α-Al₂O₃, Oᵢ-Ge_Al complex, charge -3
functional: r2SCAN meta-GGA
remark: such values missed their lab check, which had only other elements
initial-state ΔE_B(Al 2p), defective minus perfect crystal, for a single atom 1.7 Å from the defect centre (lower signed value of 2 site types there): -0.88 eV
initial-state ΔE_B(Al 2p) w.r.t. perfect crystal (one atom at r = 1.7 Å from defect center, higher-valued of 2 site types at this r): -0.76 eV
Al 2p initial-state CLS (binding-energy scale, perfect-crystal reference) of one atom at a distance of 2.0 Å from the defect centre: -1.13 eV
Al 2p initial-state CLS (binding-energy scale, perfect-crystal reference) of one atom at a distance of 2.7 Å from the defect centre: -0.81 eV
Al 2p initial-state CLS (binding-energy scale, perfect-crystal reference) of one atom at a distance of 3.7 Å from the defect centre: -0.79 eV

amorphous InGaZnO4 of low density (4.75 g/cm³), O atom (bonded to 1 Ga and 2 Zn; 3.80 Å from the defect) at an O vacancy holding two H (charge +2; as one H on metal and a hydroxyl; the missing O was bonded to 2 In and 1 Ga; nearest metals Ga at 1.7 Å, In at 2.0 Å, In at 2.4 Å, Ga at 3.3 Å and Zn at 3.8 Å)
functional: r2SCAN meta-GGA
remark: such values missed their lab check; a learned potential made the glass; the sign means little, as η is near 1
¹⁷O quadrupole coupling C_Q (eQV_zz/h): -3.84 MHz
quadrupole asymmetry parameter η: 0.99

clean molybdenum (110) surface, reaction C4H7O* + H2O → butanal + OH* at a full inhibitor layer of butanal (bound by butanal → C4H7O* + ½ H2; 5.9 per nm²), 1.54 nm² cell, gas at 10 Pa
functional: transition-state theory on optB88-vdW//r2SCAN+rVV10
remark: r2SCAN+rVV10 missed its lab check on layers' densities and losses; the reference surface relaxed to a lower form
Arrhenius activation energy of the gaseous product's desorption step, 250 °C: 0.67 eV
base-10 logarithm of the product desorption rate constant in s⁻¹ at 250 °C: 12.3

clean ruthenium (0001) surface, (1-ethyl-1,4-cyclohexadiene)(ethylbenzene)ruthenium adsorbed on a full inhibitor layer of ethanol (bound by EtOH → C2H5O* + ½ H2; 5.7 per nm²), less one molecule per cell,, 1.57 nm² cell
functional: transition-state theory on r2SCAN+rVV10
remark: not checked against measurements; the inhibitors move aside, over an unknown barrier; with estimated vibrations
decadic logarithm of the molecular desorption rate constant in s⁻¹ at 150 °C: 12.6

originally pristine α-quartz SiO₂(0001) siloxane surface that has adsorbed 3.5 HCl per square nanometer, removal of one surface atom as H2O(g), 1.44 nm² cell
functional: HSE06//r2SCAN+rVV10
remark: not checked against measurements; a rebuilt layer, which a real surface needn't reach; an upper bound
energy of removal at the most favourable site found, using surface ligands where any are needed: 1.11 eV

ligand-exchange equilibrium [TaF(OH)₄(H₂O)] + HF ⇌ [TaF₂(OH)₃(H₂O)] + H₂O in water
functional: r2SCAN-D4/SMD//B3LYP-D4 with no outer waters
remark: not checked against measurements, and ωB97M-V/SMD's mean absolute error on binding constants is 8.1 log units
log10 equilibrium constant (25 °C): 9.0

an isolated pair of neutral La and Tl atoms, lowest electronic state found, the interaction energy over the bare nuclei's repulsion
functional: scalar-relativistic r2SCAN
remark: not checked against measurements
screening function of the repulsive pair potential at 0.4 Å: 0.0572
screening function of the repulsive pair potential at 0.45 Å: 0.0452
screening function of the repulsive pair potential at 0.5 Å: 0.0364
screening function of the repulsive pair potential at 0.6 Å: 0.0241
screening function of the repulsive pair potential at 0.7 Å: 0.0163
screening function of the repulsive pair potential at 0.8 Å: 0.0113

NiAl (Pm-3m), In on Al's site
functional: r2SCAN + defect scattering theory
remark: not checked against measurements
specific residual resistivity (dilute limit): 0.404 μΩ cm per at.%

amorphous In-Ga-O with In:Ga = 3:1, O atom (bonded to 4 In; 3.34 Å from the defect) at an O vacancy (charge +2; the missing O was bonded to 2 In and 1 Ga; nearest metals In at 2.5 Å, In at 2.6 Å, Ga at 2.9 Å, Ga at 3.1 Å and In at 3.5 Å)
functional: LAK on r2SCAN geometries
remark: such values missed their lab check; a learned potential made the glass
¹⁷O quadrupole coupling C_Q (eQV_zz/h): -1.86 MHz

interstitial oxygen in amorphous indium gallium zinc oxide (In:Ga:Zn = 3:1:1), at a site where it rests at charge 0 as a peroxide ion, with O bonded to In at 2.16 Å, In at 2.19 Å, and O bonded to In at 2.16 Å, In at 2.19 Å, Zn at 2.48 Å, Fermi level at the conduction band minimum, against ½O2
functional: DD-PBE0
remark: a learned potential made the glass; not checked against measurements, and a related check on crystals missed; one site in one model
E_f (q = 0): 0.94 eV
E_f (q = -2): -1.00 eV

amorphous TiO₂ with 4.1 OH/nm², reaction O-H* + Hf(NMe2)4 → O-Hf(NMe2)3* + HNMe2 (Hf(NMe2)4 = tetrakis(dimethylamido)hafnium) at a full inhibitor layer of butanethiol (bound by BuSH + OH* → C4H9S* + H2O; 2.7 per nm²), less one molecule per cell,, 1.46 nm² cell
functional: r2SCAN+rVV10
remark: not checked against measurements; one patch of a glass that a learned potential made
adsorbed-product state energy with respect to the isolated reactants: -2.62 eV
E(separated products) − E(separated reactants): -1.82 eV

Si(100)-(2×1) surface with all dimers doubly occupied by F (one per dimer atom), one impact of a neutral 5 eV H atom, incident along the normal, on a line that passes 1.31 Å from Si 2.5 Å below the top and 0.63 Å from Si 3.9 Å below the top, slab at 0 K, depths below the host's highest atom, negative above it
functional: r2SCAN molecular dynamics
remark: one trajectory, not a mean
depth of the impinging particle after 0.3 fs of simulation time: -3.48 Å
depth of the impinging particle after 2.3 fs of simulation time: -2.85 Å
depth of the impinging particle after 4.4 fs of simulation time: -2.22 Å
depth of the impinging particle after 6.4 fs of simulation time: -1.59 Å
depth of the impinging particle after 8.5 fs of simulation time: -0.96 Å
depth of the impinging particle after 10.5 fs of simulation time: -0.33 Å

gaseous NbF2, name: niobium difluoride
functional: binary-encounter-Bethe (BEB) theory on Hartree-Fock orbitals with an ωB97M-V threshold
remark: not checked against measurements; Hartree-Fock's electronic state may differ from DFT's
Maxwellian electron-impact ionization rate coefficient at T_e = 2 eV: 3.1e-16 m³/s
Maxwellian electron-impact ionization rate coefficient at T_e = 3 eV: 1.8e-15 m³/s
Maxwellian electron-impact ionization rate coefficient at T_e = 5 eV: 9.3e-15 m³/s
Maxwellian electron-impact ionization rate coefficient at T_e = 10 eV: 4.3e-14 m³/s

W (Im3̄m, No. 229), free-standing 0.48 nm thick (100) film, 3 atomic layers, 300 K, current along [001]
functional: PBEsol + non-self-consistent spin-orbit coupling on rescaled r2SCAN geometries
remark: not checked against measurements; functionals differ widely on its moments; run without spin, though it may be magnetic
Sharvin conductance per unit width: 9.95 G₀/nm
ballistic electrical conductance divided by cross-section area: 1.63 ×10¹⁵ S/m²
per-area ballistic conductance ratio (G/A)/(G/A)_bulk: 1.83
conductivity ratio σ/σ_bulk assuming equal, constant relaxation times: 0.835

gaseous MoOCl(OMe), name: chloro(methoxo)oxomolybdenum
functional: ωB97X-D3(BJ)
distance from the Mo centre to the nearest ligand O atom: 1.654 Å
longest centre–ligand distance r_max(Mo–O): 1.866 Å
Mo-Cl internuclear distance: 2.289 Å
smallest angle subtended at molybdenum by its chlorine and oxygen neighbours: 115 deg
widest angle at molybdenum between Mo–Cl and Mo–O bonds: 117 deg
angle subtended at Mo by two O atoms: 128 deg

unsupported 6-cation-layer HfO₂ (100) slab cleaved from the centrosymmetric orthorhombic Pbcn phase, indexed on a 4.9 × 5.7 × 5.2 Å cell, with 1 H2O taken up on each face per 30 Å² cell
functional: r2SCAN+rVV10
remark: not checked against measurements
average bond length in cation layer 1 from the surface (averaged over both surfaces): 2.044 Å
average bond length in cation layer 2 from the surface (averaged over both surfaces): 2.079 Å
average bond length in cation layer 3 from the surface (averaged over both surfaces): 2.080 Å

SiClCH3 adsorbed on Si-terminated NbSi2(10-12)
functional: rev-vdW-DF2
remark: this method missed its lab check
formation energy relative to CH₄(g), SiH₄(g), HCl(g) and H₂(g): -1.22 eV

monoclinic P21/c phase of ZrO₂ with 3.12% uncompensated vacancies on the O sublattice, clamped to the polar phase's (001) plane at +2% biaxial strain, in its own lowest orientation, Zr32O62 cell
functional: DFT (PBEsol)
remark: not checked against measurements
smallest of the three pseudocubic lattice parameters: 5.140 Å
median of the three pseudocubic lattice parameters: 5.153 Å
longest edge of the pseudocubic cell: 5.359 Å

isolated iridium adatom on the (100) surface of copper subjected to 1.5% tensile biaxial strain
functional: r2SCAN+rVV10
nearest-neighbor Cu distance at the saddle point of the minimum-barrier hop: 2.30 Å
adatom z coordinate at the saddle point of the easiest hop, with the clean surface's topmost atom at z = 0: 1.60 Å
Bader partial charge at the lowest-barrier hop's transition state: -0.41 e
magnitude of the adatom's Hirshfeld magnetic moment (spin only) at the easiest hop's transition state: 1.24 Bohr magnetons

gas-phase ligand-exchange reaction WBr₅ + Si₂H₆ → WHBr₄ + SiH₃SiH₂Br
functional: PBE0-D3(BJ)//ωB97X-D3(BJ)
remark: not checked against measurements; strong spin-orbit coupling is left out
enthalpy barrier at 298 K with respect to the free reactants on the doublet potential energy surface: 35.7 kJ/mol

4H-SiC(0001), with one H on each top Si atom, after adsorbing 24.4 O per nm², 0.98 nm² cell
functional: r2SCAN+rVV10
remark: a rebuilt layer, which a real surface needn't reach; from a provisional projection; on the hexagonally stacked one of this polytype's two terraces
mean ICOHP of the intact Si–C back bonds before modification, for surface Si bonded to 1 O of the added atoms: -7.13 eV
ICOHP_avg,after of retained Si–C back bonds for surface Si coordinated by 1 added O: -7.25 eV

aqueous equilibrium [HfF6]²⁻ + F⁻ ⇌ [HfF7]³⁻
functional: r2SCAN-D4/SMD//B3LYP-D4 with 12 explicit outer waters
remark: the same calculation in ωB97M-V/SMD missed its lab check; the method's mean absolute error on like measurements is 1.9 log units
log K for binding at 25 °C: -3.5

an isolated pair of neutral Ga and Hg atoms, lowest electronic state found
functional: scalar-relativistic r2SCAN
ΔE from the lowest to the next-lowest electronic configuration found at R = 1 Å: 0.41 eV
ΔE from the lowest to the next-lowest electronic configuration found at R = 1.2 Å: 0.25 eV
ΔE from the lowest to the next-lowest electronic configuration found at R = 1.3 Å: 0.20 eV
ΔE from the lowest to the next-lowest electronic configuration found at R = 1.4 Å: 0.54 eV
ΔE from the lowest to the next-lowest electronic configuration found at R = 1.5 Å: 0.83 eV
ΔE from the lowest to the next-lowest electronic configuration found at R = 2.2 Å: 0.99 eV

free-standing (110) film of 8 cation layers cut from zinc blende (F-43m) GaN, indexed on a 4.5 × 4.5 × 4.5 Å cell, bare
functional: r2SCAN+rVV10
remark: not checked against measurements
CN_eff (cation layer 1 from the surface, two-face average): 3.0
CN_eff (cation layer 2 from the surface, two-face average): 4.0
CN_eff (cation layer 3 from the surface, two-face average): 4.0
CN_eff (cation layer 4 from the surface, two-face average): 4.0